DFT results

[rev-vdW-DF2//r2SCAN+rVV10] clean Si(001)-2×1, strained by −3.0% in its plane, reaction 2 P (top layer) → P2(g) + a dimer vacancy (desorption of a group V dimer) at the two atoms of one dimer (bare P and bare P), 2.22 nm² cell (remark: not checked against measurements): reaction energy with products at infinite separation = 4.04 eV
[DFT (PBEsol)] Mo_1 on Pd(100) (remark: the same calculation in r2SCAN+rVV10 missed its lab check on metal adatoms; functionals disagree on its spin; one such structure, met by chance): adsorption energy of the atom from vacuum, after it has incorporated into or reconstructed the surface = -7.197 eV
[r2SCAN+rVV10] Yb-substituted GaN in the layered hexagonal phase, kept flat, with Yb at 8.33% cation-site occupancy, zero pressure, one Ga44Yb4N48 SQS: average Bader charge of Ga = 1.69 e, average Bader charge of Yb = 1.95 e, average Bader charge of N = -1.71 e
[PBE0-D3(BJ)//ωB97X-D3(BJ)] gaseous Co(acac)2, name: bis(acetylacetonato)cobalt: doublet-state electronic energy with respect to the quartet state = 0.55 eV